Computed values

## the reaction CH2CHCH(CH2)O* → CH2CHCHCH2* + O* on Mo(110)
rev-vdW-DF2 results
remark: this method missed its lab check
Ea from the adsorbed reactant: 0.08 eV

## amorphous InHfZnO with metal composition In:Hf:Zn = 3:1:2 in atomic ratio
r2SCAN meta-GGA results
remark: a learned potential made the glass; not checked against measurements
share of linked metal-oxygen polyhedra that share a corner: 72 %
share of linked metal-oxygen polyhedra that share an edge: 27 %
share of linked metal-oxygen polyhedra that share a face: 1 %

## imidazole adsorbed on hydroxylated anatase TiO2(001), with 4.7 terminal OH per nm², molecular adsorbate, areal density 0.78 nm⁻²
r2SCAN+rVV10 results
remark: the real surface's reconstruction is left out
shortest adsorbate–surface N–Ti distance: 2.23 Å
largest change in C-N bond length on adsorption: -0.018 Å

## gas-phase dissociative ionization e⁻ + BMe(NMe2)2 → B(NMe2)2 + CH3⁺ + 2 e⁻
ωB97M-V//ωB97X-D3(BJ) results
remark: not checked against measurements
thermochemical reaction threshold ΔE(0 K): 14.11 eV

## regular Si-Si bond with added H and OH near the interface of SiO2 on Si(001) (model 2), in the silicon, 1.9 Å away from interface 1
HSE06 hybrid DFT results
remark: one site in one model; shallow levels aren't counted; a lower structure may be missing
charge state stable for all Fermi levels in the Si band gap: 0.00 e

## CH3-covered Si/Ti-terminated Ti5Si3(0001), slab area 1.44 × 10⁻¹⁴ cm² per cell
rev-vdW-DF2 results
remark: the program warned about an electronic state
work function for an areal density of 8.3 adsorbates per nm²: 3.99 eV
mean Bader charge per adsorbate at 8.3 per nm²: -0.65 e

## aqueous [Zn(HO2)(OH)(H2O)3], trigonal bipyramidal, singlet, ligand bound by 1 O, protonated at O; ligand, in any protonation state: peroxide
B3LYP-D4/C-PCM with 12 explicit outer waters results
Zn–O(ligand) distance (mean): 2.004 Å
d_avg(Zn–OH): 1.968 Å
average Zn–Ow bond distance: 2.153 Å
nHB donated to outer-shell waters: 5
number of HOH···solute hydrogen bonds from the outer waters: 5

## CH3CH2CH2N(CH3)CH3 adsorbate on the Ni/Si-terminated NiSi(111) facet
optB88-vdW//rev-vdW-DF2 results
remark: the same calculation in rev-vdW-DF2 missed its lab check
surface binding energy of the adsorbate, Eb (negative if bound): -1.52 eV
formation energy w.r.t. CH4(g) + NH3(g) + H2(g): 2.31 eV

## O_Se defect in a free-standing 2H-WSe2 monolayer
r2SCAN+rVV10 results
remark: a lower bound, as the guest's own compounds aren't counted; not checked against measurements
formation energy of the neutral defect under W-rich conditions, with μ_O referenced to O2 gas: -2.57 eV
formation energy of the neutral defect under Se-rich conditions, with μ_O referenced to O2 gas: -1.76 eV

## the reaction ScCp2Cl* + AlI3* → ScCp2* + AlClI3* on Al/Sc-terminated Al3Sc(111)
rev-vdW-DF2 results
remark: further bonds break past the saddle
Sc-Cl bond length in the transition state (breaking bond): 4.57 Å
TS Cl···Al distance (bond formation): 3.18 Å
ν_imag of the transition state (magnitude, slab frozen): 68 cm-1
net charge on the adsorbate at the saddle point (Bader partitioning): -1.30 e
ΔZPE‡ (forward): -0.04 eV

## wurtzite AlN with Be on 12.5% of the cation sites and Zr on 12.5% of the cation sites, stress-free, one quasi-random Al36Be6Zr6N48 cell
r2SCAN meta-GGA results
remark: the same calculation in HSE06 missed its lab check
theoretical band-gap energy (counting any defect levels): 2.62 eV

## AlMe2Cl adsorbed on α-cristobalite SiO2(101) with 2.4 OSiMe3 and 2.4 OH per nm², molecular adsorbate, areal density 0.61 nm⁻²
r2SCAN+rVV10 results
remark: distant slab atoms move, so it may depend on the cell's size; one of several forms of this termination
Bader charge on the adsorbate (net, positive for electron loss): 0.05 e
change in vacuum level on adsorption: 0.33 eV

## PtAl2 in No. 225, V_Pt–F complex, F coordinated by 2 Al, vacancy formation energy included, F from HF releasing H2, removed Pt referenced to elemental Pt
r2SCAN meta-GGA results
remark: not checked against measurements
solution energy E_sol excluding zero-point energy: 2.49 eV
dissolution energy including zero-point vibrational energy: 2.42 eV

## clean Cu(111), reaction RuO4 → RuO3* + O* at a full inhibitor layer of pivalic acid (bound by tBuCOOH → C5H9O2* + ½ H2; 3.4 per nm²), less one molecule per cell,, 1.48 nm² of surface per supercell
r2SCAN+rVV10 results
remark: the inhibitors move aside, over an unknown barrier
Bader net atomic charge of the reacting Ru at the saddle point: 1.50 e
Bader net atomic charge of the reacting O at the saddle point: -1.02 e

## Si, zinc–carbon defect pair (Zn_Si–C_Si), total magnetic moment 2 μB for q = 0 and 1 μB for q = -1
DD-r2SCAN results
remark: the spin is unsure; such values missed their lab check
vertical photoluminescence energy for electron capture at charge 0: 0.67 eV
optical ionization energy (vertical) for electron detrapping from charge -1: 0.94 eV
vertical luminescence energy for valence-band hole capture, initial defect charge -1: 0.21 eV
vertical photoionisation energy for hole release from charge state 0: 0.48 eV

## gas-phase reaction Ga(NEtMe)3 → Ga(NHMe)(NEtMe)2 + C2H4
ωB97M(2)//PBE0-D3(BJ) results
remark: not checked against measurements
ΔH^‡(298 K), single step: 268.9 kJ/mol